{"formula": "Hg4S2SeTe", "sg": "P3m1, #156", "xc": "PBE0", "remark": "doubtful: the run may have ended in a false, metastable or unconverged electronic or spin state", "theoretical band gap [eV]": 0.77}
{"formula": "BSb", "sg": "P63/mmc, #194", "xc": "r²SCAN+rVV10", "theoretical band gap [eV]": 0.00}